{"formula": "m-Hf₀.₅Zr₀.₅O₂ (001) slab in vacuum (P21/c, 6 cation layers)", "case": "alternate Hf and Zr planes, 2×1 cell, no passivation, 1 Ca for Hf and 1 V_O per 53 Å² of cell area, dopants in the topmost cation layer of the face with the lower vacuum level before doping", "xc": "one-shot HSE06 on r2SCAN+rVV10 orbitals and geometries", "remark": "the same calculation in r2SCAN+rVV10 missed its lab check", "ΔE_seg(Ca) relative to the middle of the film, < 0 if favorable [eV per Ca]": -1.959}
{"formula": "Ca/Sn co-substituted wurtzite AlN with cation-site fractions of 16.7% Ca and 16.7% Sn", "case": "zero stress, single Al₃₂Ca₈Sn₈N₄₈ SQS, homogeneous polarization switching via the nonpolar h-BN-like phase", "xc": "r2SCAN+rVV10", "remark": "not checked against measurements", "switching barrier E_b [meV per formula unit]": 248.9, "energy offset of the reversed-polarization state from the starting state, without dopant migration [meV per formula unit]": -14.0, "½ΔP on switching, c-axis component [μC/cm²]": 120.1}
{"formula": "Si(100)-(2×1), with one H on each dimer atom", "case": "etch step (*Si)2(*SiH)Si• + BCl3(g) → (*Si)2(*SiH)SiCl + BCl2(g) (the dangling bond taking Cl from BCl3), 1.18 nm² cell", "xc": "r2SCAN+rVV10", "remark": "so low a frequency is only rough", "ν_imag(TS) (lower bound) [cm-1]": 104}
{"formula": "hydroxylated monoclinic HfO2(-111), with 2.3 terminal OH and 2.3 bridging OH per nm²", "case": "surface O atom (bonded to 2 Hf, and to Sn of the adsorbate; 0.6 Å below the adsorbate-free surface's top heavy atom) beside the adsorbed product of the step O-H* + O-Sn(NMe2)3* → (O)2Sn(NMe2)2* + HNMe2 (earlier: Sn(NMe2)4 binds at O-H and loses NMe2 as HNMe2), coverage 0.76 per nm²", "xc": "r2SCAN+rVV10", "remark": "the product may have lower forms", "minimum bond distance r_min(O–Hf) [Å]": 2.16, "maximum bond distance r_max(O–Hf) [Å]": 2.17, "d(O–Sn_ads) [Å]": 2.01}